Calculated properties

gaseous CuCl(NCMe), name: (acetonitrile)chlorocopper by CCSD(T)//ωB97X-D3(BJ) (remark: not checked against measurements) -> anion vertical detachment energy (the anion is rearranged) 2.43 eV